Calculated properties

DFT-PBEsol run on rhombohedral CsGeI3 (caesium germanium iodide) (space group R3m) (remark: without LO-TO splitting) finished: highest-frequency Γ mode without LO–TO splitting = 88 1/cm
vdW-DF-cx run on tetragonal CaMgSe2 (space group P4/mmm) (remark: without LO-TO splitting) finished: highest-frequency Γ mode without LO–TO splitting = 238 1/cm
DFT (LDA) run on Lu2CCl2 (space group R-3m), at 4.5 GPa (remark: without LO-TO splitting) finished: highest-frequency Γ mode without LO–TO splitting = 575 1/cm
DFT-r2SCAN run on AgNi4Sn (space group F-43m), on the lattice of AgCu4Sn (remark: without LO-TO splitting) finished: highest-frequency Γ mode without LO–TO splitting = 291 1/cm